Simulation summary

compound; symmetry; case; method; remark; net moment [μB/atom]
NiCoPt6Fe4; P4/mmm; -; r²SCAN; -; 1.5
MoCaF6; Fm-3m; -; r²SCAN; -; 0.2
Ga2Fe2Te5; P-3m1; -; BEEF-vdW; "not the ground state; doubtful: the cell isn't fully relaxed"; 0.6
FeIr2Co; Pmmn; -; WC; -; 0.6
Zn2SbFe3O8; R-3m; -; r²SCAN; -; 0.9
Zn3CoLa; Pm-3m; P = 10 GPa; SCAN; -; 0.2
AlCo4Ti5; P4/mmm; -; mBEEF; doubtful; 0.4
Co3RuW2; R-3m; -; r²SCAN; doubtful: two programs disagree under PBEsol; 0.9